First-principles data

Q: What does B3LYP-D4/C-PCM with 12 explicit outer waters give for [VCl2(OH)(H2O)3]⁰(aq) (octahedral structure, 2S + 1 = 3)?
A: The mean bond length from V to Cl is 2.464 Å, the mean bond length from V to hydroxide is 1.852 Å, the mean bond length from V to water is 2.084 Å, the number of hydrogen bonds donated to the outer waters is 6 and the number of hydrogen bonds accepted from the outer waters is 5.

Task: estimate the B3LYP-D4/C-PCM with 12 explicit outer waters result for [VOCl2(OH)(H2O)2]⁰(aq) (oct., spin mult. 1) (remark: a species may have a lower form).
Answer: mean bond length from V to Cl 2.357 Å, mean bond length from V to oxo 1.577 Å, mean bond length from V to hydroxide 1.738 Å, mean bond length from V to water 2.190 Å, number of hydrogen bonds donated to the outer waters 5 and number of hydrogen bonds accepted from the outer waters 2